Computed values

r2SCAN predicts that MgTa₄N₃ (P-1) has a crystal density of 13.07 g/cm^3, an energy above the convex hull of competing phases of 111 meV/atom, a cohesive energy of 6.99 eV/atom and a DOS at EF of 0.33 per eV per atom.

r2SCAN gives Ta₃AlC₂ MAX phase a crystal density of 12.45 g/cm^3, an energy above the convex hull of competing phases of -15 meV/atom, a cohesive energy of 7.77 eV/atom and a DOS at EF of 0.07 per eV per atom. Measurements on it find a density of 12.2 g/cm³ (theoretical density from lattice parameters).

r2SCAN gives pure-silica chabazite (SiO₂) (R-3m) a crystal density of 1.51 g/cm^3, an energy above the convex hull of competing phases of 21 meV/atom and a cohesive energy of 6.45 eV/atom. Experiment gives SiO2 (amorphous, fused quartz fiber) a density of 2.2 g/cm³. Experiment gives SiO2 (phase not stated) a cohesive energy of 6.43 eV per atom (heats of formation).

r2SCAN gives Nd₃Pt₂Al₇ (R-3m) a crystal density of 7.08 g/cm^3 and a DOS at EF of 0.441 per eV per atom.

r2SCAN predicts that Hf4Ni2O (Fd-3m) has a crystal density of 12.88 g/cm^3, an energy above the convex hull of competing phases of 11 meV/atom, a cohesive energy of 6.47 eV/atom and a DOS at EF of 0.63 per eV per atom.

PBEsol predicts that Zr₃Ti₃BeGe₂ (P-62m) has a crystal density of 6.14 g/cm^3, an energy above the convex hull of competing phases of 12 meV/atom and a DOS at EF of 1.37 per eV per atom.

r2SCAN gives tungsten trioxide (P2₁/c) a crystal density of 7.25 g/cm^3, an energy above the convex hull of competing phases of -49 meV/atom and a cohesive energy of 6.44 eV/atom. In experiments on WO3 (triclinic, P-1), the density is 7.16 g/cm³ and the cohesive energy is 6.3084 eV per atom (0 K).

vdW-DF-cx gives Sc₂Mg₂N (P-3m1) a crystal density of 2.74 g/cm^3, an energy above the convex hull of competing phases of 23 meV/atom and a DOS at EF of 0.83 per eV per atom.

r2SCAN gives Cu₂Mg₁₁S₁₂ (P-3m1) a crystal density of 2.98 g/cm^3, an energy above the convex hull of competing phases of 39 meV/atom and a cohesive energy of 3.95 eV/atom.

r2SCAN gives Li3Zn2Be8B3O16 (P-4) a crystal density of 3.56 g/cm^3.

r2SCAN predicts that Pt₄InSn (Pmc2₁) has a crystal density of 16.58 g/cm^3, a cohesive energy of 5.15 eV/atom and a DOS at EF of 0.31 per eV per atom.

r2SCAN gives MgNb₄N₃ (R-3m) a crystal density of 7.12 g/cm^3, an energy above the convex hull of competing phases of 135 meV/atom, a cohesive energy of 6.20 eV/atom and a DOS at EF of 0.42 per eV per atom.